zinc-blende cadmium telluride, point defect Na_{Cd}, ground-state configuration in each charge state / DFT-r2SCAN (remark: not checked against measurements) / defect relaxation volume in charge state -1 at EF = E_VBM: 7.1 Å3 / relaxation volume in charge state -1 with the Fermi level at the conduction band minimum: -5.7 Å3 / formation energy shift per percent of tensile biaxial (001) strain, q = -1, at EF = EV: -12 meV/% / dE_f/dε (uniaxial stress ∥ [110], tensile ε > 0, q = -1, EF = E_VBM): -6 meV/%
parallel bilayer of H-WTe2 on SnS2 in AbC BcB stacking, stacking listed bottom to top, anions in uppercase, layers strained to a common in-plane lattice constant / rev-vdW-DF2 (remark: not checked against measurements; rough, as the gap is nearly or fully closed; sensitive to the choice of valence shells) / energy relative to AbC AbA stacking: -10.86 meV per unit cell / interlayer distance between facing atomic planes: 3.131 Å
Si(001)/SiO₂/Hf₀.₅Zr₀.₅O₂ stack, Si atom (bonded to 1 O at 1.70 Å and 2 Si at 2.42 to 2.43 Å; 0.0 Å from the defect's centre; 0.1 Å into the Si from the Si/SiO2 interface at the channel's lower face) at a Si dangling bond (backed by two Si and one O) (charge -1; 0.1 Å into the Si from the Si/SiO2 interface at the channel's lower face) in a stack / DFT-HSE06 (remark: one small model of the interface) / q_IAO(Si) in the ground state: 0.20 e
MFM capacitor at V = 0 (film: Pca21 Hf₀.₅Zr₀.₅O₂ (001), both electrodes: Mo (110)), 8 cation planes thick, ordered alloy, bcc Mo strained to fit the film, single domain, polarization counted from cubic fluorite, with Ge in place of all the outermost cations at its top interface, polarized away from the top interface / PBEsol with a finer k-mesh on r2SCAN+rVV10 geometries (remark: the same calculation in HSE06 missed its lab check; an interface reacted; the film became distorted at an interface) / n-type SBH (polarization away from the interface): 2.39 eV / electron barrier Φe at the interface with positive bound polarization charge: 1.25 eV / hole Schottky barrier height with polarization pointing away from the interface: 1.67 eV / p-type SBH (polarization into the interface): 2.82 eV
Pd substituting for one Al atom in the top layer of Al/Ir-terminated IrAl(110) / r2SCAN+rVV10 on rescaled rev-vdW-DF2 geometries (remark: the same calculation in rev-vdW-DF2 missed its lab check on pure metals) / substitutional energy of Pd at the Al site (μ_Pd and μ_Al from the pure solids): 2.45 eV / E_seg (vs. equivalent site 4.4 Å deep, negative when this site is preferred): -1.01 eV
Pt (platinum) (Fm3̄m, No. 225), substitutional Re (Pt site) at the 1/2⟨110⟩ dislocation of 60° character, b = 1/2⟨110⟩, line direction ⟨110⟩, slip plane (111), defect spacing of 8.3 Å along the line / DFT-PBEsol / Re nearest-neighbour distance in bulk: 2.73 Å / net charge on the rhenium atom from Löwdin population analysis, in the bulk: 0.22 e
bare Cu(111) surface, surface Cu atom (bonded to H and 9 Cu; level with the adsorbate-free surface's top heavy atom; one of 6 alike) beside reacted SnH4 (split into H2Sn (on Cu) and 2 × H (on Cu)), surface concentration Γ = 1.14 nm⁻² / PBEsol ΔSCF on r2SCAN+rVV10 geometries (remark: its lab check passed, but had no case like this; other products may be lower) / Cu 2p3/2 binding energy (referenced to the Fermi level, calibrated to one measured line): 932.71 eV / binding energy offset of the copper 2p3/2 photoemission peak from the substrate's own peak: -0.11 eV
In-Ga-O in the amorphous phase (In:Ga at. ratio 1:1), Ga atom (neighbours O at 1.92, 1.94 and 2.05 Å; H at 1.70 Å; nearest metal Ga at 2.54 Å; 1.7 Å from the defect) at an O vacancy holding one H (charge -1; as H on metal; the missing O was bonded to 2 In and 2 Ga; nearest metals Ga at 1.9 Å, In at 2.1 Å, In at 2.2 Å, Ga at 2.3 Å and Ga at 3.6 Å) / HSE06 ΔSCF on r2SCAN geometries (remark: not checked against measurements; a learned potential made the glass; metals trap two of the electrons, and in HSE06 such forms are almost never as stable as charge +1; without the cell's charged background, about 0.2 eV higher per unit of positive charge) / ΔBE(Ga 2p) relative to the Ga mean in the defect-free film: -0.78 eV